crystal	space group	functional	result
C8H4N2O2	P21/c	r²SCAN+rVV10	hull distance 303 meV/atom; cohesion energy 5.52 eV per atom; D_calc 1.71 g cm⁻³
Rb3Zn2MnF9	P-3m1	r²SCAN+U	cell volume per atom 14.3 Å3/atom
Lu2MoO6	C2/c	r2SCAN	5d-projected electron count per Lu site in the occupied bands 1.1; normalized first moment of the occupied Lu 5d projected density of states about the VBM -3.34 eV; 4f-projected electron count per Lu site in the occupied bands 14; normalized first moment of the occupied Lu 4f projected density of states about the VBM -2.23 eV; 4d-projected electron count per Mo site in the occupied bands 3.3; normalized first moment of the occupied Mo 4d projected density of states about the VBM -5.36 eV
Pt8Ga2Ge	C2/m	r2SCAN	5d-projected electron count per Pt site in the occupied bands 9.0; occupied Pt 5d band center relative to the Fermi level -3.25 eV; 4s-projected electron count per Ga site in the occupied bands 1.2; occupied Ga 4s band center relative to the Fermi level -7.74 eV; 4p-projected electron count per Ga site in the occupied bands 2.3; occupied Ga 4p band center relative to the Fermi level -4.66 eV
SrY2RhO6	P21/c	r2SCAN	hull distance 139 meV/atom; cohesion energy 5.98 eV per atom; D_calc 5.65 g cm⁻³
La2Pt4SbAs3	P-4m2	r2SCAN	Fermi-level DOS including spin-orbit effects 0.30 per eV per atom
LaMnInS3	Pnma	r2SCAN	bulk elastic modulus 42 GPa
BiCuSnS4	Imma	r2SCAN	6s-projected electron count per Bi site in the occupied bands 2.0; occupied Bi 6s band center relative to the Fermi level -10.07 eV; 6p-projected electron count per Bi site in the occupied bands 2.2; 3d-projected electron count per Cu site in the occupied bands 9.7; occupied Cu 3d band center relative to the Fermi level -1.82 eV; 5s-projected electron count per Sn site in the occupied bands 1.3
In2Mo15Se19	R-3c	r2SCAN	DOS at the Fermi level 0.51 per eV per atom
Y2Ru2Ga	Immm	r2SCAN	ε2^inter(0.5 eV) 45; ε2^inter(0.75 eV) 33; ε2^inter(1 eV) 40; ε2^inter(1.25 eV) 37; ε2^inter(1.5 eV) 23; ε2^inter(2 eV) 16
Rb2LaNpS4	P2/m	r²SCAN+rVV10	electron effective mass along a direction 7° from [101] 0.62 m₀; effective mass of electrons along the crystallographic b axis 0.64 m₀; electron effective mass along a direction 2° from [10−1] 1.1 m₀
CaIrSn	P4/nmm	r2SCAN	E_form -0.61 eV per atom